- a-InGaZnO₄ at a low density of 4.75 g/cm³, Zn atom (bonded to 4 O; 3.40 Å from the defect) at an O vacancy holding one H (charge +1; as H on metal; the missing O was bonded to 2 In and 1 Ga; nearest metals Ga at 1.8 Å, In at 2.3 Å, In at 2.4 Å, Ga at 3.3 Å and Zn at 3.4 Å): r²SCAN (remark: not checked against measurements; a learned potential made the glass; without the cell's charged background, about 0.2 eV higher per unit of positive charge; with the core hole its sign may differ) initial-state Zn 1s core-level binding energy shift relative to the Zn average in the defect-free film 0.42 eV, Zn 1s binding energy shift without final-state effects, relative to the same atom in the absence of the defect 0.21 eV